Computed values

With an estimate of the branch point (r²SCAN+rVV10), we obtain for rhombohedral AlGeSe [R-3m, No. 166] an E_BP − E_VBM of -0.32 eV.

With an estimate of the branch point (r²SCAN), we obtain for tetragonal Ga2Sr3O6 [I4/mmm, No. 139] an E_BP − E_VBM of 2.22 eV.